Computed values

BaSrRu2O6 (Imm2) by PBEsol -> magnetization M 0.34 μ_B/atom
tungsten rhenium sulfide (WReS4) (P-6m2) by PBE -> magnetization M 0.03 μ_B/atom